{"compound": "tetragonal DyPd2Si2", "space_group": "I4/mmm", "system": "(103)-oriented surface, top layer Pd, then Si", "method": "r2SCAN meta-GGA", "work function [eV]": 4.2}
{"compound": "α-quartz SiO2", "space_group": "P3221", "system": "B on Si's site next to interstitial Cu", "method": "HSE06 hybrid DFT", "net spin moment (charge +1) [μB]": 1, "net spin moment (charge 0) [μB]": 0}
{"compound": "CsCuUSe3", "space_group": "Cmcm", "system": "(100) surface, ending in CsCuUSe3 over CsCuUSe3, from the bulk band edges", "method": "r2SCAN+rVV10", "ionization energy [eV]": 4.1}
{"compound": "orthorhombic ordered Sn0.25Ge0.75O2", "space_group": "Immm", "system": "Al substituting for Ge (AlGe), site 4f at 0.25 0.5 0", "method": "r2SCAN with HSE06 band edges", "remark": "further charges may be stable", "emission width at 300 K (electron capture at charge 0) [eV]": 0.68}